initially adsorbate-free Al(111) slab with Br added at an areal density of 10.9 nm⁻², recoil ejection of AlBr2 from the surface, whole AlBr2 group kicked along the outward surface normal, 2 Al–Br bonds to the surface, group's Al atom 2.06 Å below the topmost atom, 0.83 nm² cell, 0 K by r2SCAN molecular dynamics (remark: not checked against measurements; may be off, as the trajectory didn't conserve energy well) -> outward kinetic energy left to the AlBr3 once it has escaped (estimated after a recoil of 1.834 eV) 0.07 eV
monoclinic Ga2O3, point defect P_O, on the O site with 4 Ga neighbours at a mean 2.01 Å, and after taking an electron on the O site with 3 Ga neighbours at a mean 1.87 Å, net spin 0 μB at charge +7 and 1 μB at charge +6 by HISS (remark: it has rearranged away from the named sites; the same atoms are lower as another defect; one charge is never the lowest (negative U); an unsure charge correction; one vibration describes it poorly; from an extrapolated curve; such barriers missed their lab check, and real ones can be far lower) -> classical capture barrier from the configuration-coordinate curves (electron capture at charge +7) 0.01 eV, Marcus capture barrier (electron capture at charge +7) 0.01 eV
alpha-Al2O3, Mg_Al–La_Al complex, charge 0, spin 1/2, about C1 symmetry, nucleus: Al with 6 O at 1.85 to 1.97 Å, 1.86 Å from the atom with the most spin by HSE06 (remark: the isotropic part lacks core polarization) -> principal ²⁷Al hyperfine value (smallest in size) -10.2 MHz, principal ²⁷Al hyperfine value (middle in size) -12.0 MHz, principal ²⁷Al hyperfine value (largest in size) -12.8 MHz
β-N4Si3 (No. 176), point defect Rh_Si, charge -1, spin 1, about C1 symmetry, nucleus: N with 2 Si at 1.65 to 1.66 Å and 1 Rh at 2.05 Å, 2.05 Å from the atom with the most spin by HSE06 -> isotropic ¹⁴N hyperfine coupling a 14.9 MHz, axial ¹⁴N hyperfine coupling b (A∥ = a + 2b) 3.36 MHz, quadrupole coupling eQVzz/h of ¹⁴N -1.67 MHz, field-gradient asymmetry η 0.18, net spin on the atom (in its Voronoi cell) 0.172 electrons, net s spin on the atom (in its PAW sphere) 0.011 electrons
reaction Pt(CH3)3(Cp)* + O* → Pt(CH2)(CH3)2(Cp)* + OH* on Pt(111) by harmonic transition-state theory on r2SCAN+rVV10//rev-vdW-DF2 (remark: the same calculation in rev-vdW-DF2 missed its lab check on barriers) -> log10 of the forward rate constant in s⁻¹ (200 °C, per site at unit coverages) -2.8, log10 of the forward rate constant in s⁻¹ (300 °C, per site at unit coverages) -0.2, log10 of the forward rate constant in s⁻¹ (400 °C, per site at unit coverages) 1.7
Q³ α-cristobalite SiO2(101) surface (4.9 SiOH nm⁻²), band of the Si-O stretch of O bonded to Mo and Si (mixed with the Mo-O stretch of O bonded to Mo and Si; one mode per cell) at the reacting site after the step O-Mo(NMe2)3* → O-MoH(NMe2)2* + MeN=CH2 (earlier: Mo(NMe2)4 binds at O-H and loses NMe2 as HNMe2), slab model with a cell area of 1.6 nm² by r2SCAN+rVV10 (remark: not checked against measurements; the product may have lower forms) -> infrared intensity (per cell, field normal to the surface) 420 km/mol
cubic Cu (No. 225), solute Sb on the (100) surface, unreconstructed vicinal (9 -1 1) surface, steps along [011], terrace width 11.4 Å, one Sb per 7.6 Å of step length, relative to Sb substituting for a surface-layer Cu atom at the terrace center by r2SCAN+rVV10 on rescaled PBEsol geometries (remark: not checked against measurements) -> site energy (in place of a step-edge Cu atom) -0.24 eV, site energy (in place of a top-layer Cu atom at the step's foot) 0.65 eV, site energy (attached to the step as an adatom, with the extra Cu atom at the bulk's energy) -0.05 eV, site energy (as an adatom on the terrace, with the extra Cu atom at the bulk's energy) 0.25 eV
otherwise H-covered diamond(110), reaction C2H2(g) → C2H2* (addition to dangling bonds; one C atom bonds to the bare site) at a bare C atom, a neighbouring C bears H, 1.07 nm² cell by HSE06-D3(BJ)//r2SCAN+rVV10 with a ωB97M-V cluster correction (remark: not checked against measurements) -> adsorption energy before reaction (negative if bound) -0.24 eV, reaction energy (from the separated reactants to the product) -0.44 eV
monoclinic O3W (No. 14), point defect Fe_i, Δμi = 0 for all elements, relative to the elemental phases by HSE06 (remark: a lower state may be missing; a hybrid suits this metal reservoir poorly; not checked against measurements) -> formation energy with Fermi level in mid gap -3.85 eV, most stable charge with Fermi level in mid gap 3 e, formation energy with Fermi level at valence band top (charge +4) -9.13 eV, formation energy with Fermi level at valence band top (charge +3) -8.60 eV, formation energy with Fermi level at valence band top (charge +2) -6.29 eV, formation energy with Fermi level at valence band top (charge +1) -3.31 eV
ordered Hf0.5Zr0.5O2 (No. 7), Y_Hf–Al_Zr complex, ordered alloy, ground-state structure in each charge state by r2SCAN (remark: not checked against measurements) -> relaxation volume (charge -2, Fermi level at the valence band top) 5.3 Å³, relaxation volume (charge -2, Fermi level at the conduction band bottom) 1.2 Å³, slope of the formation energy with tensile biaxial strain in the (001) plane (charge -2, Fermi level at the valence band top) -69 meV/%, slope of the formation energy with tensile strain under uniaxial stress along [100] (charge -2, Fermi level at the valence band top) -4 meV/%
transition state of the gas-phase ligand exchange Mo((CH3)3CN)2Cl2 + Si2H6 → MoH((CH3)3CN)2Cl + SiH3SiH2Cl, singlet-state reaction by ωB97X-D3(BJ) -> magnitude of the imaginary frequency 248 cm-1, Mo-Si distance (additional bond between the two reactants) 3.11 Å, Mo-Si Mayer bond order (additional bond between the two reactants) 0.19, total Hirshfeld charge on the first reactant's atoms 0.06 e
clean GaAs(110) surface after uptake of 4.4 O atoms/nm², reaction 1/2 O2(g) → O(surface), in-plane supercell area: 1.35 nm2 by HSE06//r2SCAN+rVV10 (remark: r2SCAN+rVV10 missed its lab check on metals; a rebuilt layer, which a real surface needn't reach) -> mean reaction energy (from zero up to this coverage) -2.40 eV, mean reaction energy (from 2.2 per nm² up to this coverage) -2.45 eV
monoclinic ZrO2 (P21/c), Cl on O's site next to Ga on Zr's site, charge 0, on the O site with 3 Zr at 2.05 to 2.16 Å, atom: Zr with 6 O at 2.06 to 2.23 Å and 1 Cl at 2.49 Å, 2.5 Å from the defect by HSE06 ΔSCF on r2SCAN geometries (remark: such values missed their lab check, which had only other elements) -> core-level Zr 3d binding-energy shift (relative to the perfect crystal) 0.04 eV
individual Bi adatom on the Ru(0001) slab with all fcc sites occupied by H atoms by r2SCAN+rVV10 -> distance to the nearest H atom (at the easiest hop's saddle) 2.31 Å, height above the clean surface's outermost atom (at the easiest hop's saddle) 1.31 Å, Bader charge (at the easiest hop's saddle) 0.46 e, magnitude of its Hirshfeld spin moment (at the easiest hop's saddle) 0.00 μB
gaseous ZnEt(OSiH3), name: ethyl(siloxo)zinc by binary-encounter-Bethe (BEB) theory on G0W0 levels//ωB97X-D3(BJ) (remark: not checked against measurements) -> total electron-impact ionization cross section at 100 eV 14.2 Å², total electron-impact ionization cross section at 200 eV 11.8 Å², total electron-impact ionization cross section at 500 eV 7.38 Å², total electron-impact ionization cross section at 1000 eV 4.63 Å²
2×1-reconstructed Ge(100) with each dimer atom terminated by one H, reaction Ge-H* + SiH2Cl2 → Ge-SiH2Cl* + HCl (ligand exchange on a hydrogen-ended surface), 1.28 nm² simulation cell by ωB97M-V//r2SCAN+rVV10 (remark: not checked against measurements) -> activation barrier (from the adsorbed state) 1.93 eV, transition-state energy (relative to the separated reactants) 1.57 eV, reverse barrier (from the adsorbed products) 1.32 eV, overall barrier (largest rise from any state to a later one, desorption included) 1.93 eV
Cp adsorbed on Co/Si-terminated CoSi(100) precovered with 15.4 Si per nm², periodic surface cell of 1.17 square nanometres by optB88-vdW//rev-vdW-DF2 (remark: the same calculation in rev-vdW-DF2 missed its lab check on clean surfaces) -> formation energy (against CH4(g) and H2(g)) 4.40 eV, change in adsorption energy from the clean surface (positive if weaker) -0.38 eV
additional antimony atom in the amorphous Ru50Zr50 matrix, initially placed in the largest voids and relaxed, averaged over sites by r2SCAN (remark: a learned potential made the glass) -> Bader charge of Sb (at the easiest hop's saddle) -0.99 e, Bader volume of Sb (at the easiest hop's saddle) 26.3 Å³, magnetic moment of Sb (at the easiest hop's saddle) 0 μB, distance from Sb to its nearest atom (at the easiest hop's saddle) 2.65 Å
an extra Sn atom in amorphous ZrO2, charge 0, mean over cells' lowest sites by r2SCAN (remark: this method missed its lab check; a learned potential made the glass) -> distance from Sn to its nearest atom 2.22 Å
cubic W (No. 229), step along [0-11] (that of faces tilted towards (100)) on the (211) surface, no reconstruction, monolayer-high, from the (311) vicinal surface with 7.3 Å wide terraces by LDA on rescaled PBEsol geometries (remark: the same calculation in r2SCAN+rVV10 missed its lab check; depends on the convention for the terraces' area, here their perpendicular projection) -> step formation energy per period 627 meV, step formation energy per length 141.0 meV/Å
amorphous 1:2:1 indium-gallium-zinc oxide, O atom (bonded to 1 In and 2 Ga; 3.07 Å from the defect) at interstitial H (charge -1; as H on metal; nearest metals Ga at 1.6 Å, Ga at 1.8 Å, Ga at 2.8 Å, In at 3.0 Å and Ga at 3.2 Å) by r2SCAN (remark: such values missed their lab check; a learned potential made the glass; usually not the lowest form at this charge) -> quadrupole coupling C_Q of ¹⁷O 3.96 MHz, field-gradient asymmetry η 0.64
gas-phase ligand exchange between GeH2Cl2 and SiH4 to form GeH3Cl and SiH3Cl by ωB97X-D3(BJ) -> Ge-H distance (new bond in the first product) 1.53 Å, Ge-H Mayer bond order (new bond in the first product) 0.95, Hirshfeld charge on the Ge in the first product 0.33 e, Si-Cl distance (new bond in the second product) 2.05 Å, Si-Cl Mayer bond order (new bond in the second product) 1.13, Hirshfeld charge on the Si in the second product 0.34 e
a-GaZnO (Ga:Zn = 2:1), Ga atom (with a share of the trapped electrons; neighbours O at 1.83, 1.86 and 1.91 Å; nearest metal Zn at 2.49 Å; 1.57 Å from the defect) at an O vacancy (charge 0; the missing O was bonded to 2 Ga and 1 Zn; nearest metals Ga at 1.5 Å, Ga at 1.6 Å, Zn at 1.6 Å, Zn at 3.7 Å and Ga at 3.8 Å) by r2SCAN (remark: not checked against measurements; a learned potential made the glass; with the core hole its sign may differ) -> initial-state Ga 1s binding-energy shift (relative to its element's mean in the defect-free film) 0.27 eV, initial-state Ga 1s binding-energy shift (relative to the same atom without the defect) 0.56 eV
O vacancy with 2 added H atoms near the amorphous Al2O3/amorphous SiO2 interface, 5.2 Å into the a-Al2O3 from interface 1 by HISS (remark: one site in one model; a nearby site is lower; a lower state of another sort isn't counted; includes a wider rearrangement of the stack; a lower structure may be missing; not checked against measurements) -> binding energy (positive if bound) relative to 2 free H atoms (charge +2 before and after) 5.97 eV, binding energy (positive if bound) relative to 2 free H atoms (Fermi level at mid-gap of amorphous Al2O3) 5.97 eV
C replacing O, plus added H, near the interface of an amorphous HfO2 layer on amorphous In3GaZn2O8, 2.5 Å into the a-In3GaZn2O8 from interface 1 by HISS (remark: one site in one model; includes a wider rearrangement of the stack; not checked against measurements) -> binding energy (positive if bound) relative to a free H atom (charge +1 before and after) 3.12 eV, binding energy (positive if bound) relative to a free H atom (charge 0 before and after) 3.30 eV
hexagonal CW (No. 187), WC-type, [2-1-10] tension under a constant hydrostatic tensile stress of 2 GPa, other stress components relaxed, stress and strain relative to the hydrostatic state by r2SCAN -> transverse strain (perpendicular to the load and to [0001], at 30% tensile strain) -11.1 %
4H-CSi, Mg_Si–Mg_Si complex, one Si(h) and one Si(k) site, total magnetic moment 5 μB in charge state +1 and 4 μB in charge state 0, metastable configuration for charge 0 by DD-r2SCAN (remark: the spin is unsure) -> transition level above valence band (+1/0) 0.42 eV, transition level below conduction band (+1/0) 3.09 eV
bare Rh(111) surface, surface Rh atom (bonded to H and 9 Rh; level with the adsorbate-free surface's top heavy atom; one of 2 alike) beside the adsorbed product of the step NH3 → NH2* + H* (NH3 dissociates at a bond to H), at a coverage of 1.01/nm² by PBEsol ΔSCF on r2SCAN+rVV10 geometries (remark: the product may have lower forms) -> core-level Rh 3d5/2 binding energy (from the Fermi level, calibrated to one measured line) 306.76 eV, core-level Rh 3d5/2 binding-energy shift (relative to the substrate's own line) -0.46 eV
cubic AlAs (No. 216), recoiling As atom, single 14.3 eV recoil along [1 0.08 0.09] in a 144-atom cell at 0 K, 4-fold Al coordination, launched 55° from the vector to a bonded neighbour, initial line of flight passing 1.5 Å from the Al atom 4.5 Å ahead by r2SCAN molecular dynamics -> number of vacant Al sites left 0.00, number of vacant As sites left 1, number of atoms left out of place (interstitial, shifted or on another element's site) 2, number of atoms that took a like atom's site 0.00, final distance of the struck atom from its site 4.9 Å
a-InZnO (In:Zn = 1:2), O atom (of a hydroxyl; neighbours Zn at 2.04 Å (which has 4 O), In at 2.16 Å (6 O), Zn at 2.20 Å (5 O); H at 0.974 Å; 0.97 Å from the defect) at interstitial H (charge +1; as a hydroxyl; nearest metals Zn at 2.4 Å, Zn at 2.5 Å, Zn at 2.5 Å, In at 2.6 Å and Zn at 2.6 Å) by r2SCAN with a full core hole (remark: such values missed their lab check; a learned potential made the glass) -> shift of the onset of the O K-edge absorption (relative to the same atom without the defect) 2.04 eV, shift of the centroid of the O K-edge absorption (relative to the same atom without the defect) 0.94 eV
near-interface As_In in a HfO2/InAs(001) stack with an In-terminated InAs surface, interface 2: lower cation-terminated InAs(001) against HfO2, depth in InAs: 0.9 Å, nearest neighbors of site: 2 As + 2 O by HSE06 (remark: one site in one model) -> net spin moment (charge state +2) 0.00 μB, length of the As atom's shortest bond, to O (charge state +2) 1.710 Å, intrinsic atomic orbital (IAO) charge of the As atom (charge state +2) 1.24 e
diffusion of the interstitial O in bulk RhAl by RPBE (remark: the same calculation in r2SCAN missed its lab check) -> migration barrier 0.38 eV